{"formula": "fluorine-functionalized amorphous SiO2 at a coverage of 4.1 F/nm²", "case": "reaction MoOCl4 → MoOCl3* + Cl* (opening one of the surface's Si-O bonds), supercell area 1.45 nm², p_gas = 10 Pa", "xc": "transition-state theory on HSE06-D3(BJ)//r²SCAN+rVV10", "remark": "r2SCAN+rVV10 missed its lab check on sticking probabilities; a higher saddle may lie on the way; one patch of a glass that a learned potential made; the slab has a lower form; with estimated vibrations", "log10 of the rate constant of the reaction from the adsorbed state in s⁻¹ (250 °C)": -1.1}
{"formula": "amorphous HfO2 with 6.7 OH per nm²", "case": "reaction O-H* + Hf(NMe2)4 → O-Hf(NMe2)3* + HNMe2 (Hf(NMe2)4 = tetrakis(dimethylamido)hafnium) at a full inhibitor layer of 1-octanethiol (bound by OctSH + OH* → C8H17S* + H2O; 4.2 per nm²), 1.19 nm² cell, gas at 10 Pa", "xc": "transition-state theory on rev-vdW-DF2//r²SCAN+rVV10", "remark": "not checked against measurements; from a constrained structure, not a true saddle; one patch of a glass that a learned potential made; with estimated vibrations", "log10 of the rate constant of the reaction from the adsorbed state in s⁻¹ (250 °C)": -41.8}
{"formula": "bare Cu(111) slab", "case": "reaction [C3H7O]* + Ru(EtCp)2 → EtCp* + [C3H7O]Ru(EtCp) (Ru(EtCp)2 = bis(ethylcyclopentadienyl)ruthenium) at a full inhibitor layer of isopropanol (bound by iPrOH → C3H7O* + ½ H2; 3.4 per nm²), less one molecule per cell,, supercell area 1.48 nm², p_gas = 10 Pa", "xc": "transition-state theory on rev-vdW-DF2//r²SCAN+rVV10", "remark": "not checked against measurements; a lower path may exist; an inhibitor lifts off the surface, over an unknown barrier; from a constrained structure, not a true saddle; the true top may be higher; with estimated vibrations", "log10 of the rate constant of the reaction from the adsorbed state in s⁻¹ (250 °C)": -15.7}
{"formula": "bare W(110) slab", "case": "reaction [C8H17S]* + HfCp(NMe2)3 → NMe2* + [C8H17S]Hf(C5H5)(NMe2)2 (HfCp(NMe2)3 = (cyclopentadienyl)tris(dimethylamido)hafnium) at a full inhibitor layer of 1-octanethiol (bound by OctSH → C8H17S* + ½ H2; 6.1 per nm²), less one molecule per cell,, supercell area 1.48 nm², p_gas = 10 Pa", "xc": "transition-state theory on rev-vdW-DF2//r²SCAN+rVV10", "remark": "not checked against measurements; an inhibitor lifts off the surface, over an unknown barrier; from a constrained structure, not a true saddle; with estimated vibrations", "log10 of the rate constant of the reaction from the adsorbed state in s⁻¹ (250 °C)": -56.1}
{"formula": "clean TiN(100)", "case": "reaction TiBr4 → TiBr3* + Br* at a full inhibitor layer of aniline (bound by aniline → C6H6N* + ½ H2; 4.5 per nm²), less one molecule per cell,, supercell area 1.78 nm², p_gas = 10 Pa", "xc": "transition-state theory on optB88-vdW//r²SCAN+rVV10", "remark": "not checked against measurements; from a constrained structure, not a true saddle; the top may be a constrained point on the way into the layer; with estimated vibrations", "log10 of the rate constant of the reaction from the adsorbed state in s⁻¹ (400 °C)": 8.8}
{"formula": "bare Ru(0001) slab", "case": "reaction [C4H9S]* + CoCp(CO)2 → C5H5* + [C4H9S]Co(CO)2 (CoCp(CO)2 = dicarbonyl(cyclopentadienyl)cobalt) at a full inhibitor layer of butanethiol (bound by BuSH → C4H9S* + ½ H2; 5.7 per nm²), supercell area 1.57 nm², p_gas = 10 Pa", "xc": "transition-state theory on rev-vdW-DF2//r²SCAN+rVV10", "remark": "not checked against measurements; a higher saddle may lie on the way; an inhibitor lifts off the surface, over an unknown barrier; from a constrained structure, not a true saddle; includes a rearrangement of the surface; other bonds change too; the products lie above the transition state; the top may be a constrained point on the way into the layer; with estimated vibrations", "log10 of the rate constant of the reaction from the adsorbed state in s⁻¹ (250 °C)": -13.5}